Computed values

compound  symmetry  system  functional  remark  surface formation energy [J/m2]
LaRbO₂  R3̄m  (101̄4) surface  r²SCAN  -  0.47
ZrZnAl2  P4/mmm  (212) surface  r2SCAN+rVV10  -  2.03
Cd₁₂Mg₄Te₁₅Se  R3m  (101̄1) surface  r²SCAN  -  0.30
Ti₂CaF₁₀  C2/m  (0 0 1) surface  r²SCAN  may be polar  0.56
Zr₂Ge  I4/mcm  (3 2 1) surface  r²SCAN  -  2.10
Zr₄Sc₃N₈  P1̄  (2̄ 1 2) surface  r²SCAN  -  1.30
Zr₃Hf₆N  Cmc2₁  (1 3 0) surface  r2SCAN+rVV10  -  2.10
GeSiTe₃  P3̄1m  (0001) surface  r2SCAN+D4  -  0.14
PbAgBr₃  Cmcm  (1 1 2) surface  r2SCAN+rVV10  -  0.33
TiCa₁₆Ge₁₅N₃₂  I4̄  (1 0 0) surface  r²SCAN  perhaps lowered by a distortion  2.31
As₄Te₄  P2₁/c  (0 4 1) surface  r2SCAN+rVV10  -  0.22
CaC2-type barium peroxide  -  (0 0 1) surface  r2SCAN+rVV10  -  0.49
AlAg₂BO₄  I4̄  (2 1 3) surface  r²SCAN  -  0.73
Sc4N  C2/c  (24-1) surface  r²SCAN  -  1.19
lutetium aluminum garnet (LuAG)  -  (1 1 0) surface  r²SCAN  -  2.40
CuTiHf  P4/nmm  (1 0 3) surface  r²SCAN  -  2.00